Simulation summary

compound	case	functional	remark	lowest eigenvalue of the elastic dipole tensor in charge state +1, with the Fermi level at the VBM (positive for lattice expansion) [eV]	middle of the three eigenvalues of the elastic dipole P, charge state q = +1, Fermi level pinned at the VBM, P > 0 for expansion [eV]	P$_1$ in the +1 charge state for E$_F$ = E$_v$ (elastic dipole principal values ordered P$_1$ ≥ P$_2$ ≥ P$_3$, positive for dilatation of the crystal) [eV]
monoclinic Ga$_2$O$_3$	vacancy on the O sublattice adjacent to a N substitutional on O, global-minimum configuration found for each charge state	DFT-HSE06	not checked against measurements	6.4	6.9	12.6
wurtzite AlN	N interstitial adjacent to a Si substitutional on Al, global-minimum configuration found for each charge state	DFT-r2SCAN	not checked against measurements	1.7	7.7	19.8